DFT results

Formula	Symmetry	Method	Result
CuGa3P2Se2	P-4m2	r2SCAN meta-GGA	mh (∥ ab) 0.57 m_e; hole effective mass along the c axis 1.2 m_e
SrMn2P2	I4/mmm	r2SCAN meta-GGA	mh (∥ ab) 1.8 m_e; hole effective mass along the c axis 0.59 m_e
BaAsF5	#57	r2SCAN meta-GGA	hole effective mass along the c axis 2.0 m_e; hole effective mass along the b axis 5.0 m_e; m*h,a 6.5 m_e
Na3LaS3	R-3	r2SCAN+rVV10	mh (∥ ab) 5.3 m_e; hole effective mass along the c axis 0.84 m_e